Simulation summary

isolated neutral V–Kr atom pair, lowest electronic state found, positive if the Kr end is positive | scalar-relativistic r2SCAN | dipole moment (0.25 Å apart): 0.46 D | dipole moment (0.3 Å apart): 0.74 D | dipole moment (0.35 Å apart): 1.49 D | dipole moment (0.4 Å apart): 1.40 D | dipole moment (0.45 Å apart): 2.27 D | dipole moment (0.5 Å apart): 2.52 D
gaseous Ga(C2H5)2(CH3) | ωB97X-D3(BJ) | dipole moment: 0.09 D
gaseous Hf(OSiH2OSiH2N(CH3)2)(N(CH3)2)2Cp | ωB97X-D3(BJ) | dipole moment: 2.82 D
an isolated pair of neutral K and Te atoms, lowest electronic state found, positive if the Te end is positive | scalar-relativistic r2SCAN | dipole moment (0.25 Å apart): 1.50 D | dipole moment (0.3 Å apart): 0.81 D | dipole moment (0.35 Å apart): 1.81 D | dipole moment (0.4 Å apart): -3.70 D | dipole moment (0.45 Å apart): -4.01 D | dipole moment (0.5 Å apart): -4.69 D
gaseous TeCl(NH2) | PBE0-D3(BJ) | dipole moment: 1.96 D | HOMO energy: -6.36 eV | calculated HOMO-LUMO gap: 4.38 eV | zero-point energy: 71.3 kJ/mol | standard entropy at 298 K: 306 J/(mol K) | harmonic wavenumber of the strongest infrared band: 508 cm-1
gaseous WF2(OH), name: difluoro(hydroxo)tungsten | ωB97M-V without VV10//ωB97X-D3(BJ) (remark: a ground state's spin is unsure) | dipole moment: 1.98 D
gaseous GeHMe3 | PBE0-D3(BJ) | dipole moment: 0.51 D | HOMO energy: -8.25 eV | calculated HOMO-LUMO gap: 8.06 eV | zero-point energy: 308.7 kJ/mol | standard entropy at 298 K: 348 J/(mol K) | harmonic wavenumber of the strongest infrared band: 845 cm-1
isolated neutral V–Bi atom pair, lowest electronic state found, positive if the Bi end is positive | scalar-relativistic r2SCAN | dipole moment (0.7 Å apart): -2.53 D | dipole moment (0.8 Å apart): -2.28 D | dipole moment (0.9 Å apart): -2.84 D | dipole moment (1 Å apart): -4.04 D | dipole moment (1.1 Å apart): -4.74 D | dipole moment (1.2 Å apart): -1.41 D
gaseous Al(OSiH3)(CH3)2 | ωB97X-D3(BJ) | dipole moment: 1.36 D
gaseous TaF3Cl, name: chlorotrifluorotantalum | ωB97M-V without VV10//ωB97X-D3(BJ) | dipole moment: 0.28 D
gaseous ZrH3(SH), name: trihydrido(sulfanyl)zirconium | ωB97M-V without VV10//ωB97X-D3(BJ) | dipole moment: 0.69 D
gaseous VI4 | PBE0-D3(BJ) | dipole moment: 0.00 D | HOMO energy: -7.31 eV | calculated HOMO-LUMO gap: 2.71 eV | zero-point energy: 8.5 kJ/mol | standard entropy at 298 K: 424 J/(mol K) | harmonic wavenumber of the strongest infrared band: 316 cm-1
gaseous Li(iPr-amd), iPr-amd: N,N'-diisopropylacetamidinato | PBE0-D3(BJ) | dipole moment: 1.89 D | HOMO energy: -4.96 eV | calculated HOMO-LUMO gap: 4.42 eV | zero-point energy: 641.9 kJ/mol | standard entropy at 298 K: 476 J/(mol K) | harmonic wavenumber of the strongest infrared band: 1563 cm-1
gaseous Ru(C12H12) (C12H12 has SMILES c1c[cH-]c(CCc2ccc[cH-]2)c1), from the crystal with space group Pbca, 8 formula units per primitive cell, hypothetical packing copied from the Fe analogue | rev-vdW-DF2 | dipole moment: 1.18 D | mean Ru-C bond length: 2.175 Å
isolated neutral As–Xe atom pair, lowest electronic state found, positive if the Xe end is positive | scalar-relativistic r2SCAN | dipole moment (0.7 Å apart): 0.05 D | dipole moment (0.8 Å apart): 0.20 D | dipole moment (0.9 Å apart): 0.95 D | dipole moment (1 Å apart): 1.54 D | dipole moment (1.1 Å apart): 1.90 D | dipole moment (1.2 Å apart): 2.12 D
gaseous OsO2(OH)2 | ωB97X-D3(BJ) | dipole moment: 2.45 D